Computed values

| Crystal | Space group | Method | Result |
|---|---|---|---|
| delafossite CuInO₂ | - | r²SCAN | B/G ratio 3.55; longitudinal speed of sound 5.50 km s⁻¹; transverse wave speed c_T 2.49 km s⁻¹; Debye-averaged speed of sound 2.80 km s⁻¹; Debye temperature 349 K; minimum phonon thermal conductivity 1.0 W/m-K |
| monoclinic ScPaI₆ | C2/m, No. 12 | r2SCAN+rVV10 | electron band mass 1.50 m0 |